We ran r2SCAN ΔSCF on the nearest metal to an H on metal at an O vacancy holding two H (charge +2) in non-crystalline In–Ga–Zn oxide with [In]:[Ga]:[Zn] = 1:1:2 (remark: not checked against measurements; a learned potential made the glass; some sites include a lasting rearrangement of the glass) and found that its dispersion (1 s.d.) of zinc 2p core-level shifts among the 6 such sites occupied by zinc is 0.20 eV.